First-principles data

Compound & Space group & Case & Theory & Remark & Result & experimental value \\
\hline
cubic ScAlW₃O₁₂ & P2₁3, #198 & - & r2SCAN meta-GGA & - & shear modulus 36 GPa; Young's modulus 89 GPa & - \\
rhombohedral Pr₃P₂ & R3̄m, #166 & - & r2SCAN+rVV10 & 4f moments left out & net magnetic moment μ 0.0 Bohr magnetons per atom & - \\
monoclinic lutetium tritelluride & P2₁, #4 & - & r2SCAN+D4 & - & V/N 34 Å³ per atom & - \\
orthorhombic In(CN₂)F & Cmmm, #65 & - & r2SCAN meta-GGA & - & calculated density 3.94 g/cc; energy relative to competing phases 24 meV per atom; cohesive energy E_c 4.84 eV atom⁻¹ & - \\
monoclinic LiAlSnSiN₄ & P2₁/c, #14 & - & r2SCAN meta-GGA & - & V/N 11 Å³ per atom & - \\
tetragonal tristrontium aluminate & I4/mmm, #139 & - & DD-r2SCANH with spin-orbit coupling & - & difference between the lowest direct and fundamental band gaps (E_dir − E_g) in DD-r2SCANH 0.17 eV & - \\
trigonal HfGe₂O₆ & P3̄1m, #162 & - & HSE06 hybrid DFT & - & theoretical band gap E_g 5.8 eV & - \\
Ta2Se & P4/ncc & (001) surface & r2SCAN+D4 & - & vacuum work function 3.7 eV & - \\
orthorhombic LuBeAlO₄ & Pnma, #62 & - & HSE06 hybrid DFT & - & theoretical direct gap E_g^dir 6.66 eV & - \\
tetragonal Sc₃Cu₅ & P4/mmm, #123 & - & DFT (PBEsol) & - & shear modulus 43 GPa; Young's modulus 114 GPa & - \\
rhombohedral LuMgScTiO₆ & R3̄, #148 & - & r2SCAN meta-GGA & - & net magnetic moment μ 0.0 Bohr magnetons per atom & - \\
LuTi6C3O6 & P-31m & - & r2SCAN meta-GGA & - & calculated density 5.46 g/cc; cohesive energy E_c 6.99 eV atom⁻¹; DOS(E_F) 0.248 per eV per atom & - \\
Sc5GeS5 & C2/m & - & r2SCAN meta-GGA & - & shear modulus 58 GPa; Young's modulus 142 GPa & - \\
Ba4Ag3Si20 & Pm-3n & - & MS2 & - & net magnetic moment μ 0.0 Bohr magnetons per atom & - \\
monoclinic Al₈C₃N₄ & Cm, #8 & - & r2SCAN meta-GGA & - & calculated density 3.13 g/cc; energy relative to competing phases 49 meV per atom; cohesive energy E_c 5.64 eV atom⁻¹ & Al8C3N4 (R-3m): density = 3.05 g/cm³ \\
rhombohedral SiNF & R3m, #160 & - & r2SCAN+rVV10 & - & interlayer sliding barrier 1.67 meV Å⁻² & - \\
monoclinic Na₂Ba₄(O₂)₅ & C2/m, #12 & - & r2SCAN meta-GGA & - & E_f -1.9 eV atom⁻¹ & - \\
osbornite (titanium nitride) & - & (100) face & r2SCAN meta-GGA & - & r²SCAN adsorption energy E_ads of molecularly adsorbed H₂ -0.09 eV & - \\
tetragonal LiMg₁₄GaS₁₆ & I4/mmm, #139 & - & HSE06 hybrid DFT & - & net magnetic moment μ 0.0 Bohr magnetons per atom & - \\
hexagonal Nb₁₆Sn₅C₁₂ & P6₃/mmc, #194 & - & r2SCAN+rVV10 & - & V/N 14 Å³ per atom & - \\
triclinic BaMg₃Ga₂Ge₂O₁₀Cl₂ & P1̄, #2 & - & HSE06 hybrid DFT & - & theoretical direct gap E_g^dir 5.64 eV; calculated density 4.31 g/cc; energy relative to competing phases 29 meV per atom & - \\
monoclinic Zr₂N₂Po & P2₁/c, #14 & - & r2SCAN meta-GGA & - & net magnetic moment μ 0.0 Bohr magnetons per atom & - \\
trigonal discandium carbide & P3̄m1, #164 & spin polarisation off & r2SCAN meta-GGA & - & V/N 18 Å³ per atom & - \\
(301) monoclinic Zr₃Ru₂OsB₃ surface & P2/m, #10 & - & r2SCAN meta-GGA & - & vacuum work function 3.9 eV & - \\
tetragonal TbCo₂As₂ & I4/mmm, #139 & - & r2SCAN meta-GGA & 4f moments left out; the magnetic order is undecided & largest atom-resolved magnetic moment 0.93 μB; volume magnetization μ_0M 0.26 T; absolute spin polarisation at the Fermi level 0.00 %; ferromagnetic stabilization energy relative to the lowest competing magnetic order 3 meV per magnetic atom & - \\
(111) ζ-niobium pentoxide surface & - & - & r2SCAN+rVV10 & - & electron affinity at the semilocal level 4.54 eV; semilocal ionisation potential IP = E_vac − E_V 7.54 eV & Nb2O5 (phase not stated): electron affinity = 4.25 eV, ionisation energy = 7.79 eV \\
RaNbO3 & P63/mmc & (20-21) surface & r2SCAN+rVV10 & - & surface energy 1.3 J m-2 & - \\
Tb4Ga13 & Cmmm & - & r2SCAN meta-GGA & 4f moments left out & net magnetic moment μ 0.0 Bohr magnetons per atom & - \\
rhombohedral ScAl₃O₆ & R3, #146 & - & r2SCAN meta-GGA & - & calculated density 4.00 g/cc; energy relative to competing phases 56 meV per atom; cohesive energy E_c 6.57 eV atom⁻¹ & - \\
orthorhombic Y₆Ni₃Rh₃Bi₄Sb₂ & Pmm2, #25 & - & r2SCAN meta-GGA & - & shear modulus 44 GPa; Young's modulus 114 GPa & - \\
trigonal Li₄Ho₃ScTe₈ & P3̄m1, #164 & - & r2SCAN+rVV10 & - & bulk modulus B 37 GPa & - \\
(111) A15 Ti₃Pt surface & - & - & r2SCAN meta-GGA & - & surface energy 2.2 J m-2 & - \\